Calculated properties

Ga4Te3Se (P3m1, No. 156), biaxially strained by +1.5% in the (0001) plane; PET-OMAD-S+D3(BJ) (machine-learned potential); strain energy 3.584 meV atom⁻¹; mean in-plane stress (negative in compression) 1.378 GPa